{"compound": "hexagonal RhB", "method": "r2SCAN meta-GGA", "bulk elastic modulus [GPa]": 295}
{"compound": "Zn3Al2S6", "space_group": "R3", "method": "HSE06 hybrid DFT", "heat of formation [eV atom⁻¹]": -1.07}
{"compound": "ScGeTe₄", "space_group": "Cmc2₁, No. 36", "method": "r2SCAN0", "heat of formation [eV atom⁻¹]": -0.59}
{"compound": "TiFeSi(102) surface", "space_group": "P-62m, No. 189", "method": "r2SCAN meta-GGA", "surface energy γ [J m-2]": 2.24}
{"compound": "La₃Co₂Ga₃(20-1) surface", "space_group": "C2/m, No. 12", "system": "ISPIN = 1", "method": "DFT (PBEsol)", "surface energy γ [J m-2]": 1.08}
{"compound": "Cu₂ZnSiS₄", "space_group": "Pc, No. 7", "method": "HSE06 hybrid DFT", "calculated bandgap energy [eV]": 3.05, "experiment": "Cu2ZnSiS4 (orthorhombic, wurtzite-derived, Pmn21): band gap 3.04 eV"}
{"compound": "ordered Ba₀.₅Sr₀.₅F₂", "space_group": "I4₁/amd, No. 141", "method": "derived from diffusion Monte Carlo on cohesion (with LDA's fixed nodes) and from the RPA on formation and cohesion (on r2SCAN's orbitals)", "RPA underestimate of E_coh [eV atom⁻¹]": 0.10}
{"compound": "Li₂MgSiS₄", "space_group": "Pmn2₁, No. 31", "method": "HSE06 hybrid DFT", "heat of formation [eV atom⁻¹]": -1.29}
{"compound": "Co3PdN", "space_group": "Pm-3m", "method": "r2SCAN meta-GGA", "remark": "not an altermagnet", "spin polarisation of the current along its most favourable direction [%]": 0.00, "maximum altermagnetic spin splitting [eV]": 0.00, "mean altermagnetic band splitting [eV]": 0.000}
{"compound": "YO", "space_group": "R-3m, No. 166", "method": "r2SCAN meta-GGA", "D_calc [g/cm^3]": 4.82, "decomposition energy (negative if stable) [meV per atom]": 88, "cohesive energy of the solid [eV atom⁻¹]": 6.62, "electronic DOS g(EF) [per eV per atom]": 0.18}
{"compound": "Zn₃Al₂Te₆", "space_group": "R3, No. 146", "method": "r2SCAN+rVV10", "D_calc [g/cm^3]": 5.15, "decomposition energy (negative if stable) [meV per atom]": 19, "cohesive energy of the solid [eV atom⁻¹]": 3.03}
{"compound": "Hf₃ZrN", "space_group": "C2/m, No. 12", "method": "r2SCAN meta-GGA", "heat of formation [eV atom⁻¹]": -0.84}